Calculated properties

Task: estimate the r2SCAN result for TaSbO4 (space group #52).
Answer: shear modulus 52 GPa and Young's modulus 134 GPa

Q: What does r2SCAN+rVV10 give for monoclinic Cu2SiS3?
A: The bulk modulus is 93 GPa.

Task: estimate the r2SCAN result for BaRhCd (space group Pnma).
Answer: volume 25.2 Å³ per atom

Q: What does r2SCAN give for sphalerite ZnSe?
A: The lattice thermal conductivity along a at 300 K by the Boltzmann equation in r2SCAN is 19.70 W/(m K), the lattice thermal conductivity along b at 300 K by the Boltzmann equation in r2SCAN is 19.70 W/(m K), the lattice thermal conductivity along c at 300 K by the Boltzmann equation in r2SCAN is 19.70 W/(m K), the free path beyond which half of the heat is carried at 300 K by the Boltzmann equation in r2SCAN is 115.8 nm, the mean lattice thermal conductivity with one isotope of each element at 300 K by the Boltzmann equation in r2SCAN is 20.92 W/(m K) and the share of the heat-carrying phonons' scattering that is by four-phonon collisions at 300 K by the Boltzmann equation in r2SCAN is 16.0 %.
When it is measured, the thermal conductivity is 18 W/(m K) (polycrystal, CVD) and the thermal conductivity is 0.19 W/(cm K), or 19 W/(m K) (298 K).

Task: estimate the r2SCAN result for Ni2FeB (space group #62).
Answer: largest atomic moment 2.76 μB, magnetisation 1.01 T, size of the spin polarisation at Fermi level 39 % and lead of parallel spins over the best other order 34 meV per magnetic atom

Task: estimate the HSE06, on the structure from r2SCAN, of the electrons alone, at long wavelengths result for orthorhombic VCrO4 (space group #63).
Answer: birefringence 0.077 and refractive index 2.153

Task: estimate the r2SCAN result for spinel Cu2GeO4 (space group I41/amd).
Answer: shear modulus 55 GPa and Young's modulus 142 GPa

Task: estimate the r2SCAN result for the (100) facet of Al3Ag5 (space group #12).
Answer: work function 4.26 eV